[PW91] TlGaOSe (Pmm2): mean density of states in a window of roughly ±0.2 eV centred on EF = 0.194 states/eV per atom, mean Fermi speed = 8.888 10⁵ m/s
[LDA (VWN)] B1 NbC: mean density of states in a window of roughly ±0.2 eV centred on EF = 0.372 states/eV per atom, mean Fermi speed = 7.971 10⁵ m/s